Computed values

| Compound | Symmetry | Case | Theory | Remark | Specific surface energy [J/m2] |
|---|---|---|---|---|---|
| gamma′-Fe4N | Pm-3m | (310) surface | r2SCAN | - | 1.98 |
| Co7Ni | Fm-3m | (110) surface | r2SCAN | - | 2.66 |
| tetragonal Ni₄ScP₂ | P4₂/mnm, tetragonal | (201) face, spin-restricted | r2SCAN | - | 1.87 |
| orthorhombic rubidium metaphosphate (RbPO₃) | Cmcm, orthorhombic | (131) face | r2SCAN | perhaps lowered by a distortion | 0.26 |
| cubic iridium monosilicide (IrSi) | P2₁3, cubic | (100) face | r2SCAN | - | 1.43 |
| Mg3MoN4 | Pmn21 | (120) surface | r2SCAN | - | 1.33 |
| Nowotny–Juza lithium zinc phosphide | - | (211) face | r2SCAN | - | 0.89 |
| tetragonal Ta₁₀Hf₉O₁₆H₁₃ | I-4m2, tetragonal | (001) face | r2SCAN+rVV10 | - | 1.78 |
| orthorhombic GaZnMn₆Nb₆Si₄ | Pmm2, orthorhombic | (010) face | r2SCAN | - | 2.21 |
| full-Heusler Fe2TaAl | Fm-3m | (331) surface, no spin | r2SCAN | - | 3.59 |
| KLaVWO6 | R-3 | (10-10) surface | r2SCAN | - | 1.30 |
| rhombohedral Sn₂LiNa | R-3m, rhombohedral | (10-11) face | r2SCAN | perhaps lowered by a distortion | 0.45 |